First-principles data

formula	space group	case	theory	remark	result	experiment
Mg$_2$InN	-	(11$\bar{2}$0)-oriented film, thickness ≈ 8 Å, indices referred to the ordered cell, Sc substituted for the outermost In	r2SCAN meta-GGA	doubtful	DOS near E$_F$ (about ±0.2 eV) 0.306 states/eV per atom	-
tetragonal Y$_2$PdGa	P4/mmm, tetragonal	-	r2SCAN+SOC	-	DOS near E$_F$ (about ±0.4 eV) 0.544 states/eV per atom	-
Ba2Rh	P42/mnm	(110) surface, 10.1 Å film	r2SCAN+SOC	-	surface formation energy 0.34 J m-2	-
tetragonal ordered Ir$_3$Sn$_{0.75}$Ge$_{0.25}$	P$\bar{4}$2m, tetragonal	-	PET-OMat-S (machine-learned potential)	-	formation energy 0.05 eV per atom	-
rhombohedral Ti$_3$NbC$_2$N$_2$	R3m, rhombohedral	-	r2SCAN meta-GGA	-	formation energy -1.37 eV per atom	-
Ti4CN3	P2/c	(010) surface, 12.0 Å film	r2SCAN meta-GGA	-	DOS near E$_F$ (about ±0.2 eV) 0.385 states/eV per atom	-
NbW2MoS8	Pmm2	-	GFN1-xTB (tight binding)	-	DOS near E$_F$ (about ±0.4 eV) 0.395 states/eV per atom	-
trigonal GaAl$_2$PAs$_2$	P3m1, trigonal	Mg incorporated on the Ga sublattice (next to 1 As and 3 P), site fraction 1/8	DFT-LDA	-	calculated widest band gap in the vicinity of the Fermi level 1.184 eV; calculated E$_{LUMO}$ − E$_{HOMO}$ 0.000 eV	-
body-centered cubic vanadium	-	Pt at a substitutional site, doped with 3.12% platinum	r2SCAN+SOC	-	DOS near E$_F$ (about ±0.4 eV) 1.430 states/eV per atom	-
vacancy-ordered double perovskite potassium hexachlorotitanate	-	-	DFT-LDA	doubtful: it includes the strain energy of another functional's geometry	formation energy -1.98 eV per atom	formation enthalpy -1747 kJ/mol
tetragonal Zn$_2$PCl	I$\bar{4}$2d, tetragonal	-	HSE06 hybrid DFT	-	formation energy -0.63 eV per atom	-
tetragonal CaAlSi	I4$_1$md, tetragonal	(100) facet, 6.3 Å thick	SevenNet-0 (machine-learned potential)	-	surface formation energy 0.81 J m-2	-
tetragonal ZrNi$_2$Si$_2$	I4/mmm, tetragonal	(100) facet, 7.5 Å thick	SevenNet-l3i5 (machine-learned potential)	-	surface formation energy 1.72 J m-2	-
trigonal Ca$_3$Mg$_4$Y$_2$	P$\bar{3}$m1, trigonal	-	HSE06 hybrid DFT	-	calculated band gap 0.00 eV	-
CeOs2Si2	I4/mmm	(100) surface, 6.2 Å film	r2SCAN meta-GGA	-	calculated band gap 0.00 eV	-
cubic PtPdCu$_2$	Fm$\bar{3}$m, cubic	(110) facet, 8.4 Å thick	r2SCAN meta-GGA	-	average nearest-neighbour interatomic distance 2.558 Å; z$_{max}$ − z$_{min}$ of the slab's atomic positions 6.379 Å; minimum nearest-neighbour distance 2.541 Å	-
VRu3	Pm-3m	(111) surface, 10.8 Å film	r2SCAN meta-GGA	-	surface formation energy 2.40 J m-2	-
tetragonal Ti$_4$Pt$_4$GeSi$_3$	I$\bar{4}$2m, tetragonal	neutral antisite Ti on the Pt sublattice, supercell of 24 atoms	r2SCAN+D3(BJ)	-	total magnetization of the cell 4 μ_B; largest single-site spin moment (m$_{max}$) 1.222 μ_B	-
monoclinic BaBi$_2$O$_4$	C2/m, monoclinic	-	rVV10	-	calculated band gap 2.30 eV	-
Ti6GeSi2	P31m	neutral Ge vacancy, 54-atom cell	HSE06 hybrid DFT	-	DOS near E$_F$ (about ±0.4 eV) 0.462 states/eV per atom	-
tetragonal FePtPdNi	I$\bar{4}$m2, tetragonal	(100) facet, 3.8 Å thick	DFT (PBEsol)	-	average nearest-neighbour interatomic distance 2.482 Å; z$_{max}$ − z$_{min}$ of the slab's atomic positions 2.243 Å; minimum nearest-neighbour distance 2.453 Å	-
MnFe2Ni2	P4/mmm	(110) surface, 3.5 Å film	r2SCAN meta-GGA	-	surface formation energy 2.14 J m-2	-
tetragonal WFe$_2$Al	P4/mmm, tetragonal	-	SevenNet-0 (machine-learned potential)	-	C44 55.60 GPa; ν$_H$ 0.424; aggregate compressional wave velocity V$_P$ 4.444 km/s; isotropic aggregate V$_S$ 1.613 km/s; elastic-constant Debye temperature T$_D$ 231.5 K	-
LiIO3	P3	neutral I vacancy, 30-atom cell	B3LYP	-	calculated E$_{LUMO}$ − E$_{HOMO}$ 0.000 eV; total magnetization of the cell 1 μ_B; largest single-site spin moment (m$_{max}$) 0.093 μ_B	-